First-principles data

According to r2SCAN, Co2NbSi2 [I4/mmm] (+2.4% biaxial strain in the (100) plane) has a calculated band gap of 0.00 eV.

At the r2SCAN+rVV10 level, hexagonal copper zinc germanide (CuZn₂Ge) [P6₃/mmc, No. 194] shows a calculated band gap of 0.00 eV.

At the B1WC level, RaIn2Br6 [R3] shows a calculated band gap of 3.51 eV.

At the DD-r2SCANH level, rhombohedral potassium scandium telluride (KScTe₂) [R3̄m, No. 166] shows a calculated band gap of 1.92 eV.

At the PBEsol+DMFT level, Co2N [Pnnm] (+1.8% shear strain between [010] and [100]) shows a calculated band gap of 0.00 eV.

At the HSE06 level, tetragonal KAlSiO₄ [I4̄, No. 82] shows a calculated band gap of 6.40 eV.

At the DD-PBE0 level, tetragonal ordered CuIn₀.₅Al₀.₅Se₂ [I4̄, No. 82] (biaxial ε∥ = +1.5%, (001) plane) shows a calculated band gap of 1.12 eV.

At the CAM-B3LYP level, tetragonal Ga₂GeTe [I4̄2d, No. 122] (biaxial ε∥ = +2%, (001) plane) shows a calculated band gap of 2.86 eV.